- Sr2RuNbO6 [I4/m], (103) surface: r²SCAN surface energy 1.44 J/m2